{"formula": "Al4P3As", "sg": "P-4m2", "case": "under biaxial strain of +2.25% in the (001) plane, other dimensions fixed", "xc": "GGA-PBE", "hole mass (harmonic mean over directions) [m_e]": 0.331, "energy relative to the unstrained cell [meV/atom]": 11.39, "mean in-plane stress, positive in tension [GPa]": 3.661}
{"formula": "InGaAlN3", "sg": "P3m1", "xc": "GGA-PBE", "hole mass (harmonic mean over directions) [m_e]": 0.523}
{"formula": "MgZn3O4", "sg": "P3m1", "case": "-1.5% biaxial strain in the (0001) plane", "xc": "GGA-PBE", "hole mass (harmonic mean over directions) [m_e]": 0.792, "energy relative to the unstrained cell [meV/atom]": 3.872, "mean in-plane stress, positive in tension [GPa]": -3.256}
{"formula": "Ca2Mg4PBi3", "sg": "P3m1", "xc": "GGA-PBEsol", "hole mass (harmonic mean over directions) [m_e]": 0.141}